Computed values

Calculations on a neutral Cr vacancy defect in intermetallic Cr3Co (Pm-3n) (in the chromium-rich limit, using a cell of 32 atoms) with r²SCAN (remark: doubtful) yield a formation energy of 1.74 eV.

Calculations on a neutral Sn vacancy defect (4-fold site) in palladium tin antimonide Pd2Sn4Sb (R-3m) (28-site supercell, all Δμ = 0 relative to the elemental phases) with HSE06 (remark: doubtful: it includes the strain energy of another functional's geometry) yield a formation energy of 0.74 eV.

Calculations on a neutral Se antisite on the Te site in a sheet of Zr2Se3Te (36-site supercell, all Δμ = 0 relative to the elemental phases) with HSE06 (remark: doubtful: it includes the strain energy of another functional's geometry) yield a formation energy of -0.72 eV.

With r²SCAN+rVV10, we obtain for a neutral Si vacancy defect in scandium cobalt silicide Sc2CoSi2 (P4/mbm) (30-site supercell, all Δμ = 0 relative to the elemental phases) a formation energy of 3.50 eV.

Calculations on a neutral Cd vacancy defect (site 3 of 3) in Cd3Zn4S4Se3 (R3m) (42-site supercell, all Δμ = 0 relative to the elemental phases) with LDA (remark: doubtful: it includes the strain energy of another functional's geometry) yield a formation energy of 3.73 eV.

With PBEsol, we obtain for a neutral Ba vacancy defect (site 2 of 3) in barium lanthanum oxide Ba5LaO6 (C2/m) (36-site supercell, all Δμ = 0 relative to the elemental phases) a formation energy of 1.30 eV.

Calculations on a neutral interstitial N atom in intermetallic Ag3Ga2Al6 (R-3m) (44-site supercell, all Δμ = 0 relative to the elemental phases) with MACE-MPA-0 (machine-learned potential) yield a formation energy of -1.35 eV.

With r²SCAN, we obtain for a neutral S vacancy defect in Cu2HgSiS2Se2 (C2) (32-site supercell, all Δμ = 0 relative to the elemental phases) a formation energy of 2.00 eV.

Calculations on a neutral Ir antisite on the Ga site (site 1 of 2) in intermetallic MgScIr4Ga2 (P4/mmm) (32-site supercell, all Δμ = 0 relative to the elemental phases) with MS1 (remark: doubtful: it includes the strain energy of another functional's geometry) yield a formation energy of 3.03 eV.

Calculations on a neutral Cd vacancy (site 1 of 5) in Cd5Zn2Se3Te4 (R3m) (42-atom cell, from the pure elements) with N12 (remark: doubtful: it includes the strain energy of another functional's geometry) yield a formation energy of 3.15 eV.

Calculations on a neutral Te vacancy defect (site 1 of 3) in MgCd3SeTe3 (Pmm2) (32-site supercell, all Δμ = 0 relative to the elemental phases) with MS1 (remark: doubtful: it includes the strain energy of another functional's geometry) yield a formation energy of 2.66 eV.

Calculations on a neutral Zn antisite on the S site (next to 3 Cr and 1 Zn) in chromium zinc gallium sulfide Cr4ZnGaS8 (I-4m2) (28-site supercell, all Δμ = 0 relative to the elemental phases) with MACE-MPA-0 (machine-learned potential) yield a formation energy of 3.04 eV.

Calculations on a neutral Pd self-interstitial in titanium palladium sulfide Ti4PdS8 (C2/m) (26-site supercell, all Δμ = 0 relative to the elemental phases) with r²SCAN+SOC (remark: doubtful: it includes the strain energy of another functional's geometry) yield a formation energy of 0.05 eV.

With MS-B86bl, we obtain for a neutral Zn vacancy defect (site 1 of 3) in intermetallic Au4Zn3In (P4/mmm) (32-site supercell, all Δμ = 0 relative to the elemental phases) (remark: doubtful: it includes the strain energy of another functional's geometry) a formation energy of 0.54 eV.

Calculations on a neutral Cu vacancy defect (site 2 of 4) in intermetallic AgCu8In3 (P3m1) (36-site supercell, all Δμ = 0 relative to the elemental phases) with r²SCAN+D4 (remark: doubtful: it includes the strain energy of another functional's geometry) yield a formation energy of 0.70 eV.

With r²SCAN, we obtain for a neutral Ir vacancy defect in intermetallic Fe3Ir (Fm-3m) (in the iridium-rich limit, using a cell of 32 atoms) a formation energy of 2.87 eV.